Crystal	Space group	Method	Result
rhombohedral CuIr2MgSc4	No. 166	r2SCAN meta-GGA	ρλ along the worst axis 16.0 ×10⁻¹⁶ Ω m²
hexagonal Fe6NbP4	No. 187	r2SCAN meta-GGA	distance between the nearest iron and phosphorus atoms 2.17 Å; distance between the nearest niobium and phosphorus atoms 2.69 Å
orthorhombic FeVB3	No. 63	r2SCAN meta-GGA	elastic constant C44 244 GPa; elastic constant C55 239 GPa; elastic constant C66 218 GPa
rhombohedral ordered Mg0.25Zn0.75CO3	No. 148	r2SCAN meta-GGA	V_zz(Mg) -0.50 ×10²¹ V/m²; (V_xx − V_yy)/V_zz at the Mg site 0.00; size of the Mg NMR quadrupolar coupling C_Q 2.39 MHz; highest ν_NQR(Mg) 0.717 MHz